With DFT-r2SCAN, we obtain for titanium niobium boride (TiNbB) (P3m1) (on the lattice of TiNbC) a density of states N(E) averaged over approximately E_F ± 0.2 eV of 0.637 states/eV per atom, an average electron speed at the Fermi level of 2.894 10⁵ m/s, a direction-averaged Drude plasma frequency of 3.509 eV, an in-plane Drude plasma frequency of 4.028 eV, a direction-averaged resistivity scaling figure of merit (ρ_0λ) of 13.43 10⁻¹⁶ Ω m² and a ρλ perpendicular to the c-axis of 10.39 10⁻¹⁶ Ω m².